Compound & System & Functional & Remark & Result \\
\hline
amorphous SiO2 with 4.1 OH per nm² & reaction CoCp(CO)2 → Co(C5H5)(CO)* + CO (CoCp(CO)2 = dicarbonyl(cyclopentadienyl)cobalt) at a full inhibitor layer of bis(dimethylamino)dimethylsilane (bound by SiMe2(NMe2)2 + H* → SiC4H12N* + C2H7N; 2.1 per nm²), 1.45 nm² cell, gas at 10 Pa & transition-state theory on rev-vdW-DF2//r2SCAN+rVV10 & not checked against measurements; its electronic state is in doubt; one patch of a glass that a learned potential made; the slab has a lower form; with estimated vibrations & lg(k/s⁻¹) for the reaction starting from the adsorbed state, 250 °C -9.6 \\
pristine NiAl(110) & reaction [C6H6N]* + MoO2Cl2 → Cl* + [C6H6N]MoO2Cl at a full inhibitor layer of aniline (bound by aniline → C6H6N* + ½ H2; 4.3 per nm²), 0.92 nm² supercell & r2SCAN+rVV10 & not checked against measurements; from a constrained structure, not a true saddle; the top may be a constrained point on the way into the layer & E_TS − E(separated reactants) 0.91 eV \\
Si(100)-(2×1), with one H on each dimer atom, carrying the product of Ru(PhEt)(Et-chd) → Ru(PhEt)* + Et-chd & reaction RuH(PhEt)* + H2 → RuH(H2)* + PhEt, 1.18 nm² cell, gas at 10 Pa & transition-state theory on optB88-vdW//r2SCAN+rVV10 & not checked against measurements; a lower path may exist; the adsorbed product is no minimum; the precursor's own reaction is doubtful; the products lie above the transition state & log10(r_net / s⁻¹) per site at 150 °C, competing reactions neglected -12.5; log10(r_net / s⁻¹) per site at 250 °C, competing reactions neglected -8.5; log10(r_net / s⁻¹) per site at 350 °C, competing reactions neglected -5.9; log10(r_net / s⁻¹) per site at 450 °C, competing reactions neglected -4.0 \\
bare W(110) surface & reaction [C2H5O]* + HfCl4 → Cl* + [C2H5O]HfCl3 at a full inhibitor layer of ethanol (bound by EtOH → C2H5O* + ½ H2; 6.7 per nm²), less one molecule per cell,, lateral cell area 1.48 nm², under 10 Pa of gas & transition-state theory on optB88-vdW//r2SCAN+rVV10 & not checked against measurements; from a constrained structure, not a true saddle; the reference layer relaxed to a lower form; the top may be a constrained point on the way into the layer; with estimated vibrations & lg(k/s⁻¹) for the reaction starting from the adsorbed state, 250 °C 0.9 \\
amorphous HfO2 with 6.7 OH per nm² & reaction O-H* + Hf(NMe2)4 → O-Hf(NMe2)3* + HNMe2 (Hf(NMe2)4 = tetrakis(dimethylamido)hafnium) at a full inhibitor layer of imidazole (bound by imidazole + OH* → C3H3N2* + H2O; 3.3 per nm²), less one molecule per cell,, 1.19 nm² cell, gas at 10 Pa & transition-state theory on ωB97M-V//r2SCAN+rVV10 & not checked against measurements; from a constrained structure, not a true saddle; one patch of a glass that a learned potential made; with estimated vibrations & log10(r_net / s⁻¹) per site at 150 °C, competing reactions neglected 4.1; log10(r_net / s⁻¹) per site at 250 °C, competing reactions neglected 4.1; log10(r_net / s⁻¹) per site at 350 °C, competing reactions neglected 4.0 \\
wurtzite-structure (B4) CoO(0001) with 5.7 bridging OH per nm², standing in for the native oxide of cobalt & tricarbonyl(trimethylenemethane)ruthenium adsorbed on a full inhibitor layer of 3-hexyne (bound by hexyne + H* → C6H11*; 2.8 per nm²), 1.40 nm² supercell & r2SCAN+rVV10 & not checked against measurements & molecular ΔE_ads (negative for binding) -0.40 eV \\
pristine TiN(100) & reaction 2 SiC4H11O3* → SiC4H12O3* + C4H9 + SiHO3* at a full inhibitor layer of butyltrihydroxysilane (bound by Si(nBu)(OH)3 → SiC4H11O3* + ½ H2; 5.6 per nm²), 1.78 nm² supercell & r2SCAN+rVV10 & other bonds change too & d_TS(Si–C) of the bond cleaved in the reaction 2.62 Å; lower bound on ν_imag of the transition state 342 1/cm; zero-point energy correction to the activation energy -0.10 eV \\
amorphous TiO2 with 4.1 OH per nm² & reaction [C5H7O2]* + TiCl4 → Cl* + [C5H7O2]TiCl3* at a full inhibitor layer of acetylacetone (enol) (bound by Hacac + OH* → C5H7O2* + H2O; 2.0 per nm²), less one molecule per cell,, 1.46 nm² cell, gas at 10 Pa & transition-state theory on r2SCAN+rVV10 & not checked against measurements; from a constrained structure, not a true saddle; one patch of a glass that a learned potential made; with estimated vibrations & base-10 logarithm of the Arrhenius A factor for reaction from the adsorbed precursor state in s⁻¹ at 250 °C 13.1; lg(k/s⁻¹) for the reaction starting from the adsorbed state, 250 °C 6.2 \\
bare Ru(0001) & reaction HfCp(NMe2)3 → Hf(C5H5)(NMe2)2* + NMe2* (HfCp(NMe2)3 = (cyclopentadienyl)tris(dimethylamido)hafnium) at a full inhibitor layer of benzenethiol (bound by PhSH → C6H5S* + ½ H2; 1.9 per nm²), 1.57 nm² cell & optB88-vdW//r2SCAN+rVV10 & not checked against measurements; the inhibitors move aside, over an unknown barrier & E_TS − E(separated reactants) 1.18 eV; activation barrier relative to the adsorbed state 2.21 eV; ΔE‡ shift of the TS level by the inhibitor (inhibited − uninhibited, best site on each) 2.89 eV; energy change of reaction from isolated reactants to adsorbed products 0.06 eV \\
non-crystalline Al2O3 with 7.2 surface OH groups per square nanometer & reaction SiH3Cl → SiH3* + Cl* (with one of the surface's OH pulled off it and onto the Si in the product's settled form, so that the unit has no bond to the surface), 1.11 nm² supercell & ωB97M-V//r2SCAN+rVV10 & r2SCAN+rVV10 missed its lab check on barriers; a lower path may exist; includes a surface proton's move; one patch of a glass that a learned potential made; the slab has a lower form & activation barrier relative to the adsorbed state 1.30 eV \\
bare Cu(111) surface & reaction [C2H3O2]* + HfCp2Me2 → Me* + [C2H3O2]Hf(C5H5)2Me* (HfCp2Me2 = bis(cyclopentadienyl)dimethylhafnium) at a full inhibitor layer of acetic acid (bound by AcOH → C2H3O2* + ½ H2; 6.7 per nm²), 1.48 nm² supercell & r2SCAN+rVV10 & - & atoms-in-molecules (AIM) charge of the reacting Cu atom at the transition state 0.11 e; atoms-in-molecules (AIM) charge of the reacting O atom at the transition state -1.29 e; atoms-in-molecules (AIM) charge of the reacting Hf atom at the transition state 2.23 e; atoms-in-molecules (AIM) charge of the reacting C atom at the transition state -0.31 e \\
Si(100)-(2×1), with one H on each dimer atom versus amorphous SiO2 with 4.1 OH per nm² & initial uptake of bis(2,4-dimethylpentadienyl)ruthenium with no inhibitor, precursor at 10 Pa & transition-state theory on HSE06-D3(BJ)//r2SCAN+rVV10 (no better than guessing on published processes) & r2SCAN+rVV10 missed its lab check on sticking probabilities; first steps on ideal surfaces, not a film's selectivity; one patch of a glass that a learned potential made; the slab has a lower form; this approach missed its lab check on selectivity; uptake on H-terminated Si may be too low; uptake on SiO2 is rough & log10 of the ratio of the uptake rate on H-terminated Si to that on SiO2 at 250 °C -3.2; log10 of the ratio of the uptake rate on H-terminated Si to that on SiO2 at 350 °C -2.5 \\